crystal & space group & theory & remark & highest optical phonon frequency at Γ [cm⁻¹] \\
\hline
ordered In$_{0.25}$Ga$_{0.75}$As & #38 & r²SCAN & without LO-TO splitting & 256 \\